{"compound": "Sr2HfZrO6", "space_group": "P4/mmm", "system": "pressurized to 10 GPa", "method": "PBEsol", "volume per atom [Å3/atom]": 13.2}
{"compound": "Mg3HgSeSTe2", "space_group": "P3m1", "method": "WC", "electron band mass [m0]": 0.10}
{"compound": "BiSbTe3", "system": "free-standing 2D crystal", "method": "HSE06@PBE", "calculated VBM–CBM gap [eV]": 1.14}
{"compound": "MgAgB2", "space_group": "P-6m2", "system": "pressurized to 6 GPa", "method": "PBE", "unit cell dimension a [angstrom]": 4.195, "lattice parameter c [angstrom]": 3.200, "calculated density [g/cc]": 5.237, "average nearest-neighbour interatomic distance [angstrom]": 2.011}
{"compound": "Sc2AlN3", "space_group": "P-3m1", "method": "rSCAN", "calculated direct band gap [eV]": 2.302}
{"compound": "HfMo2N3", "space_group": "C2/m", "method": "PBEsol", "Debye temperature (elastic) [K]": 660.8}
{"compound": "ScInAl2O6", "space_group": "R3", "system": "-3% uniaxial strain along [0001]", "method": "PBE", "strain averaged over the two transverse directions [%]": 0.524}
{"compound": "Ba2ZrPbO6", "space_group": "P4/mmm", "method": "SevenNet-0 (machine-learned potential)", "elastic stiffness constant C44 [GPa]": 63.63, "ν_H": 0.251, "longitudinal wave speed c_L in a polycrystal [km/s]": 5.550, "polycrystalline shear wave velocity [km/s]": 3.201, "Debye temperature (elastic) [K]": 420.8}
{"compound": "Hf2CO", "space_group": "R-3m", "method": "MACE-MPA-0 (machine-learned potential)", "formation enthalpy [eV per atom]": -1.88}
{"compound": "CdAl4O7", "space_group": "C2/c", "method": "r2SCAN", "electron band mass [m0]": 0.42}
{"compound": "413 MAX phase Ti4AlN3", "method": "r2SCAN", "formation enthalpy [eV per atom]": -1.65}
{"compound": "InGa3Se3S", "space_group": "P3m1", "system": "biaxially strained by +2% in the (0001) plane", "method": "r2SCAN+rVV10", "volume per atom [Å3/atom]": 25.6}
{"compound": "RbWO3", "space_group": "Pm-3m", "method": "PBEsol", "electronic density of states near the Fermi level (within about 0.2 eV) [states/eV per atom]": 0.205}
{"compound": "Sc2Ge2Se5", "space_group": "P-3m1", "method": "LDA", "lowest optical phonon frequency at Γ (imaginary shown as negative) [cm⁻¹]": 43.63}
{"compound": "CdZnO2", "space_group": "P3m1", "method": "HSE06", "calculated direct band gap [eV]": 1.471}
{"compound": "Ge2CO6", "space_group": "C2", "method": "PBE", "calculated density [g/cc]": 4.008, "average nearest-neighbour interatomic distance [angstrom]": 1.565, "unit cell dimension a [angstrom]": 7.808, "lattice constant b [angstrom]": 5.018, "lattice parameter c [angstrom]": 5.357, "lattice angle β of the conventional cell [deg]": 90.07}
{"compound": "Hf3Ti5N8", "space_group": "Pmmm", "method": "r2SCAN", "calculated VBM–CBM gap [eV]": 0.00}
{"compound": "VNbO4", "space_group": "Cmmm", "system": "biaxially strained by +2.4% in the (001) plane", "method": "MACE-MPA-0 (machine-learned potential)", "volume per atom [Å3/atom]": 12.0}
{"compound": "Zr2NTe", "space_group": "Pmm2", "method": "LDA", "formation enthalpy [eV per atom]": -1.06}
{"compound": "chalcopyrite zinc germanium arsenide", "method": "PET-OMAD-S (machine-learned potential)", "arithmetic mean of the Voigt and Reuss shear moduli [GPa]": 36.83, "Young's modulus (Voigt–Reuss–Hill average) [GPa]": 93.02, "elastic stiffness constant C11 [GPa]": 98.55, "elastic stiffness constant C12 [GPa]": 50.79, "elastic stiffness constant C13 [GPa]": 48.03, "elastic stiffness constant C33 [GPa]": 97.48}
{"compound": "germanium monoxide", "system": "free-standing 2D crystal", "method": "PBEsol", "E_vac − E_VBM [eV]": 5.59}
{"compound": "HfPtSi", "space_group": "F-43m", "method": "rVV10", "electron band mass [m0]": 1.05}
{"compound": "tin ditelluride", "space_group": "P-3m1", "system": "using the PtTe2 cell parameters", "method": "LDA", "electronic density of states near the Fermi level (within about 0.2 eV) [states/eV per atom]": 0.407, "mean carrier speed at the Fermi energy [10⁵ m/s]": 11.72}
{"compound": "In3GaPAs3", "space_group": "Pmm2", "method": "PBE", "calculated VBM–CBM gap [eV]": 0.00}